DFT results

Formula, Space group, System, Method, Remark, Energy of formation [eV]
hexagonal nickel selenide, -, "neutral vacancy on the Se sublattice, 32-atom supercell, Ni-rich conditions", SevenNet-0 (machine-learned potential), -, 0.5
As4Au3PtSr4, P6_3/mmc, "neutral O in an interstitial position, 24 atoms per supercell, pure elements as reference", DFT-LDA, doubtful: it includes the strain energy of another functional's geometry, -2.9
AlN3ScY, P3m1, "neutral vacancy on the N sublattice (next to 3 Sc and 3 Y), 24 atoms per supercell, pure elements as reference", DFT (PBE), -, 3.8
BiGeSb3Te7, P3m1, "neutral vacancy on the Te sublattice (site 5 of 7), 36 atoms per supercell, pure elements as reference", rVV10, doubtful, 1.7
tetragonal AuCl3Cs perovskite, I4/mmm, "neutral Cl antisite on the Au site (4-fold site), 30 atoms per supercell, pure elements as reference", SevenNet-0 (machine-learned potential), -, 1.4
Ge7Si4Sn, P3m1, "neutral Ge antisite on the Si site (site 1 of 4), 36 atoms per supercell, pure elements as reference", DFT-LDA, doubtful: it includes the strain energy of another functional's geometry, -0.1
As3Ga2In, P1, "neutral vacancy on the Ga sublattice (site 1 of 4), 24 atoms per supercell, pure elements as reference", r2SCAN meta-GGA, doubtful, 3.5
Al2GaLi3O6, C2/m, "neutral vacancy on the Li sublattice (site 1 of 2), 48 atoms per supercell, pure elements as reference", optB86b-vdW, doubtful: it includes the strain energy of another functional's geometry, 5.1